Calculated properties

## amorphous In2O3, In atom (bonded to 6 O at 2.13 to 2.23 Å) (the lower in coupling of 2 such), defect-free, quenched sample 6
LAK on r2SCAN geometries results
remark: such values missed their lab check, which had only other elements; a learned potential made the glass
nuclear quadrupole interaction constant C_Q(¹¹⁵In): 143 MHz

## gas-phase ligand-exchange reaction Ta(CH3O)5 + Si2H6 → TaH(CH3O)4 + CH3OSiH2SiH3
transition-state theory with Eckart tunneling on PW6B95-D3(BJ)//ωB97X-D3(BJ) results
remark: not checked against measurements
log₁₀ of the second-order rate constant (cm³ molecule⁻¹ s⁻¹) in the infinite-pressure limit at 100 °C: -19.2
log₁₀ of the second-order rate constant (cm³ molecule⁻¹ s⁻¹) in the infinite-pressure limit at 200 °C: -18.5
log₁₀ of the second-order rate constant (cm³ molecule⁻¹ s⁻¹) in the infinite-pressure limit at 300 °C: -17.9
log₁₀ of the second-order rate constant (cm³ molecule⁻¹ s⁻¹) in the infinite-pressure limit at 400 °C: -17.6

## amorphous InGaZnO_x (In/Ga/Zn molar ratio 3/1/1), O atom (bonded to 1 In and 3 Zn; 3.93 Å from the defect) at an O vacancy with one H 3.6 Å away (charge -1; as H on metal; the missing O was bonded to 2 In and 1 Zn; the metals nearest to the vacant site are In at 1.6 Å, In at 2.1 Å, In at 2.2 Å, Zn at 2.6 Å and Zn at 3.1 Å)
r²SCAN results
remark: not checked against measurements; a learned potential made the glass; it may ionize in a larger cell; metals trap two of the electrons, and in HSE06 such forms are almost never as stable as charge +1; without the cell's charged background, about 0.2 eV higher per unit of positive charge; with the core hole its sign may differ
O 1s binding energy shift in the initial-state approximation, relative to the O mean in the pristine film: -0.19 eV
initial-state chemical shift of the O 1s XPS binding energy from the same atom's defect-free value: -0.04 eV

## Ru-on-Ru(10-11) thermal ALD with a Ru(Cp)2 pulse followed by O3 and then H2, doses: 10 Pa for 2 s then 100 Pa for 10 s then 100 Pa for 10 s, with 5 s purges
a mean-field microkinetic model on r2SCAN+rVV10//rev-vdW-DF2 (worse than guessing on published processes) results
remark: this model missed its lab check; the model has no sink for the precursor's carbon, so any that stays limits growth; self-limited growth
net per-cycle Ru growth at 200 °C: 0.85 atoms/nm²
net per-cycle Ru growth at 400 °C: 1.8 atoms/nm²

## 2H-MoSe2 (P63/mmc) with a substitutional Br_Se density of 3.2×10²⁰ cm⁻³ (1% of the Se sublattice), layered bulk crystal, periodic neutral dopants, pristine r2SCAN+rVV10 cell, no SOC
TASK on r2SCAN+rVV10 geometries results
remark: not checked against measurements; its carriers are neither clearly free nor bound
E_C at 0.25 of K→H minus E_CBM (undoped host): 0.032 eV
energy depth of the K valence valley under the valence band edge, undoped host: 0.330 eV
doping-induced change in the energy separation between the valence band maximum and the valence valley at K: -0.007 eV

## 4H-SiC [P63mc], Ti on Si's site next to interstitial C, 4H polytype, charge +1, spin 1/2, on the quasi-cubic site of Si, about Cs symmetry, nucleus: Si with 4 C at 1.86 to 1.93 Å, 4.54 Å from the atom with the most spin
DD-PBE0 on HSE06 geometries results
remark: this charge is never the stable one; the isotropic part lacks core polarization
²⁹Si Fermi contact term: -34.7 MHz
b(²⁹Si) (A∥ = a + 2b): -3.80 MHz

## NiAl (nickel monoaluminide) [Pm-3m], phosphorus atoms randomly occupying aluminum lattice sites, 2.8 defects per 100 lattice sites, i.e. 6% of the Al sublattice
LDA on PBEsol geometries results
density of states at the Fermi level: 0.38 states/(eV atom)

## the reaction Ta(CH3)3Cl2* + H* → Ta(CH3)2Cl2* + CH4* on Si-terminated TaSi2(10-12) precovered with 13.8 H per nm², 1.53 nm² cell
RPBE//rev-vdW-DF2 results
remark: the surface itself rearranges; the layer rearranges into a higher form than its reference, and a lower one may exist; it binds differently on the clean surface
difference in gas-referenced transition-state energy between the covered and clean surfaces (covered − clean): 0.84 eV

## ZrC (zirconium carbide) [Fm-3m], point defect Cr_Zr
PBEsol on r2SCAN geometries results
remark: not checked against measurements
heat of solution of chromium (references: bulk Cr and bulk Zr): 3.61 eV

## ZrN (zirconium nitride) [Fm-3m], vacancy-assisted indium migration, on the N sublattice, in a pair with one N vacancy
PBEsol on r2SCAN geometries results
remark: the same calculation in r2SCAN missed its lab check
activation energy of diffusion at a fixed vacancy concentration: 2.99 eV

## Ti2N (dititanium nitride) [P42/mnm], phosphorus interstitial migration, at the energy minimum P displaces one N atom and sits on its lattice site
PBEsol on rescaled r2SCAN geometries results
remark: not checked against measurements; the lowest interstitial has a host atom off its site, which may take a high barrier to reach; in the undisturbed crystal it would dissolve less, bind to vacancies more strongly and perhaps move faster; a lower path may have been missed; reaching this path from the most stable site may cost more
E_m (3D diffusion, without ZPE): 2.83 eV
activation energy for three-dimensional migration including r2SCAN zero-point energy: 2.81 eV

## fluorinated wurtzite ZnO(10-10), with 11.9 F per nm², surface O atom (bonded to 3 Zn; 2.7 Å below the adsorbate-free surface's top heavy atom) beside intact adsorbed iPrOH, coverage 0.75 per nm²
HSE06 ΔSCF on r2SCAN+rVV10 geometries results
remark: its lab check passed, but had no case like this; the surface is metastable, as it has a lower form; a bond of the surface opens
BE(O 1s) relative to E_vac of the surface prior to adsorption (single-line experimental calibration): 536.60 eV
XPS chemical shift of O 1s from the substrate component: -0.65 eV

## HfB2 (hafnium diboride) [P6/mmm], beryllium impurity atoms dissolved, chemical potentials bounded by the elemental phases or spontaneous vacancy formation, competing compounds not considered
PBEsol on r2SCAN geometries results
remark: not checked against measurements; may not be converged with the cell's size; this route is in doubt
activation energy for interstitial diffusion at equilibrium under Hf-rich conditions, referenced to the most stable site: 8.48 eV
activation energy for interstitial diffusion at equilibrium under B-rich conditions, referenced to the most stable site: 6.87 eV

## combined attack of HF and H3O⁺ on a Ti(OH)3-OTi(OH)3 cluster representing TiO2 with Ti–O bond rupture in aqueous medium, 3 additional explicit water molecules, 1 M pre-associated etchant, alternative to the lowest pathway found, incoming group binds to the metal first
ωB97M-V/C-PCM//B3LYP-D4 results
remark: this method missed its lab check; the metal has fewer neighbors than in many solids, so may react far more easily than its film; the metal may hold too few waters; ωB97M-V's barriers on metals are below measured ones; forms with a further bridge, which can be much lower, were left out
Gibbs free energy barrier at 25 °C (largest rise from the reactants or any preceding minimum): 71.8 kJ mol⁻¹

## amorphous In-Ga oxide (In:Ga = 1:2), Ga atom (bonded to 6 O at 1.91 to 2.17 Å), defect-free, quenched sample 4
r2SCAN with semicore states results
remark: such values missed their lab check; a learned potential made the glass
quadrupole interaction constant C_Q of the ⁷¹Ga nucleus: -6.6 MHz

## a-Ga-Zn-O (cation ratio Ga:Zn = 2:1), O atom (neighbours Ga at 1.90 Å (which has 4 O), Ga at 1.91 Å (4 O), Zn at 1.97 Å (4 O), Zn at 2.14 Å (5 O)), non-defective cell, melt-quench realization 6, spectrum broadened by 1 eV, photon energies calibrated using the experimental ZnO peak
r2SCAN with half a core hole results
remark: such values missed their lab check; a learned potential made the glass
O K-edge onset energy (σ = 0.25 Mb): 533.28 eV
normalized first moment of the O K-edge XAS spectrum over 528–548 eV: 539.17 eV
energy position of peak 1 of 3 in the O K-edge X-ray absorption near-edge structure: 535.8 eV
O K-edge photoabsorption peak location (no. 2 of 3): 538.3 eV
position of the 3rd of 3 oxygen K-edge X-ray absorption peaks: 544.2 eV

## wet-etch step in which water cleaves the Sn-O bond of SnF3-OSi(OH)3 (cluster model of Sn silicate), model with 3 extra explicit waters, bond hydrolysis in pure water
ωB97M-V/C-PCM//B3LYP-D4 results
remark: this method missed its lab check; the metal has fewer neighbors than in many solids, so may react far more easily than its film; the metal may hold too few waters; ωB97M-V's barriers on metals are below measured ones; forms with a further bridge, which can be much lower, were left out
Gibbs free energy barrier at 25 °C (largest rise from the reactants or any preceding minimum): 61.6 kJ mol⁻¹
common logarithm of the transition-state theory (TST) rate per bond per second in pure water at 25 °C: 2.0

## lithium and phosphorus co-doped AlN, rocksalt phase, at 4.17% and 4.17% of the cation sites, respectively, unstressed, disorder represented by a single Al44Li2P2N48 quasirandom cell
HSE06 on r2SCAN+rVV10 geometries results
remark: not checked against measurements
highest occupied level relative to that of the wurtzite phase, aligned at the anions: 0.26 eV
CBO with respect to the wurtzite phase (anion-aligned, positive if higher than in wurtzite): -0.43 eV

## the sublimation ZnBr2(s) → ZnBr2(g), framework structure, space group I41/acd, 16 formula units per primitive cell
rev-vdW-DF2 results
remark: this method missed its lab check on differences between like compounds; this functional's sublimation energies depend on the pseudopotentials
static-lattice sublimation energy: 128.9 kJ mol⁻¹
sublimation enthalpy ΔH_sub at 298 K: 125.4 kJ mol⁻¹

## β-gallium oxide, point defect Nb_Ga, octahedral Ga site, charge state +1, 1 unpaired electron, no phonon–free-carrier scattering, 1×10²⁰ cm⁻³
PBEsol (partly with r2SCAN force constants) + T-matrix and Boltzmann transport results
remark: the same calculation in r2SCAN missed its lab check on dopants that give free carriers; leaves out scattering by the defect's spin or reorientation; the longest shear waves are probably too slow
mode-averaged phonon scattering rate at 1 THz due solely to defect-induced mass disorder: 0.011 ns⁻¹

## amorphous InGaZnO_x (In/Ga/Zn molar ratio 1/1/4), O atom (bonded to 2 In and 2 Zn; 2.92 Å from the defect) at interstitial H (charge -1; as H on metal; nearest metals Zn at 1.6 Å, Zn at 1.7 Å, Ga at 3.0 Å, Ga at 3.1 Å and Zn at 3.6 Å)
LAK on r2SCAN geometries results
remark: such values missed their lab check; a learned potential made the glass; usually not the lowest form at this charge
C_Q(¹⁷O): -1.84 MHz

## reactant complex of the gas-phase reaction Hf(CH3)2Cp2 + Si(OH)3(Si(OH)3) → Hf(Si(OH)3)(CH3)Cp2 + Si(OH)3(CH3), singlet; second reactant: a molecular model of an oxygen vacancy, which is an Si-Si bond; surface modeled: silica
PBE0-D3(BJ)//ωB97X-D3(BJ) results
remark: not checked against measurements
enthalpy minus the summed enthalpies of the isolated reactants, all at 298 K: -30.1 kJ mol⁻¹

## single Sn adatom at an A step (with a square microfacet) of Os(0001)
r2SCAN+rVV10 results
remark: this method missed its lab check on metal adatoms
adsorption energy at the base of the step, with respect to an isolated atom (negative means binding): -5.961 eV

## the reaction Ni(CH2CHCH2)2* + H* → Ni(CH2CHCH2)* + CH3CHCH2* on Ni/Si-terminated NiSi(111) precovered with 2.6 H per nm², 1.16 nm² cell
harmonic transition-state theory on rev-vdW-DF2 results
remark: this method missed its lab check on clean surfaces' barriers; the layer rearranges into a higher form than its reference, and a lower one may exist; may be too fast, as any rise to the separated fragments isn't counted
log10 of the forward reaction rate per site in s⁻¹ at unit coverages and 200 °C: 7.6
log10 of the forward reaction rate per site in s⁻¹ at unit coverages and 300 °C: 8.7
log10 of the forward reaction rate per site in s⁻¹ at unit coverages and 400 °C: 9.4

## cassiterite (tin dioxide), N_O-Zn_Sn pair, charge +2, spin 1/2, about C1 symmetry, nucleus: O with 1 N at 1.36 Å and 2 Sn at 2.21 to 2.26 Å, 1.36 Å from the atom with the most spin
r2SCAN on HSE06 geometries results
¹⁷O NQCC: -12.1 MHz
site spin magnetisation (Voronoi-cell integration): 0.083 electrons

## amorphous HfO2 with 6.7 OH groups/nm², surface O atom (bonded to Hf, and to Zr of the adsorbate; level with the adsorbate-free surface's top heavy atom) beside the adsorbed product of the step O-H* + ZrCp(NMe2)3 → O-Zr(C5H5)(NMe2)2* + HNMe2, 0.84 nm⁻² coverage
r2SCAN+rVV10 results
remark: one small patch, and a learned potential made the glass; the product may have lower forms
interatomic distance between bonded O and Hf atoms: 2.01 angstrom
O–Zr(ads) bond length: 1.90 angstrom

## amorphous InGaZnO4 with 6.9 OH/nm², band of the bend of OH bonded to two Zn (the lower in wavenumber of 2 such; one mode per cell) at the reacting site after the step O-H* + SiH3(NiPr2) → O-SiH3* + HNiPr2, cell covering 1.2 square nanometres
rev-vdW-DF2 results
remark: not checked against measurements; one small patch, and a learned potential made the glass; the product may have lower forms; less sure, as it couples to atoms that were held
IR band intensity per simulation cell (electric field along the surface normal): 9.8 km/mol

## Rh(MeCp)(chd) adsorbed on Rh(111) precovered with 1.3 (MeCp) per nm², 1.57 nm² cell, chd: 1,3-cyclohexadiene
RPBE//rev-vdW-DF2 results
remark: the same calculation in rev-vdW-DF2 missed its lab check on clean surfaces
binding energy to the surface (negative if bound): 0.84 eV
adsorption energy relative to that on the clean surface (positive = destabilized): 0.32 eV

## amorphous InGaZnO_x (In/Ga/Zn molar ratio 3/2/1), O atom (bonded to 2 In and 1 Ga; 3.78 Å from the defect) at interstitial H (charge -1; as H on metal; nearest metals In at 1.9 Å, In at 1.9 Å, Zn at 2.3 Å, In at 2.7 Å and Ga at 3.3 Å)
LAK on r2SCAN geometries results
remark: such values missed their lab check; a learned potential made the glass; usually not the lowest form at this charge
C_Q(¹⁷O): 5.50 MHz

## amorphous InGaZnO_x (In/Ga/Zn molar ratio 2/3/1), O atom (bonded to 2 In, 1 Ga and 1 Zn; 3.59 Å from the defect) at interstitial H (charge -1; as a hydroxyl; nearest metals Ga at 2.6 Å, Ga at 2.6 Å, Ga at 2.8 Å, Ga at 3.4 Å and Zn at 3.4 Å)
r²SCAN results
remark: not checked against measurements; a learned potential made the glass; it may ionize in a larger cell; metals trap two of the electrons, and in HSE06 such forms are almost never as stable as charge +1; without the cell's charged background, about 0.2 eV higher per unit of positive charge; with the core hole its sign may differ
O 1s binding energy shift in the initial-state approximation, relative to the O mean in the pristine film: -0.09 eV
initial-state chemical shift of the O 1s XPS binding energy from the same atom's defect-free value: 0.06 eV

## gaseous W(C2Me2)(CO)5, name: (2-butyne)pentacarbonyltungsten
binary-encounter-Bethe (BEB) theory on Hartree-Fock orbitals with an ωB97M-V threshold results
remark: not checked against measurements
total electron-impact ionization cross section at 8 eV: 0.212 Å²
total electron-impact ionization cross section at 10 eV: 1.24 Å²
total electron-impact ionization cross section at 12 eV: 2.47 Å²
total electron-impact ionization cross section at 15 eV: 4.41 Å²
total electron-impact ionization cross section at 20 eV: 8.62 Å²
total electron-impact ionization cross section at 30 eV: 17.0 Å²

## V_OH defect (one H inside an O vacancy) in a-In-W-Zn-O with In:W:Zn = 3:1:2, charge state 0, H bonded to two In atoms (1.85 and 2.07 Å), closest O 2.55 Å away from H
r²SCAN results
remark: a learned potential made the glass
Bader charge on H: -0.45 e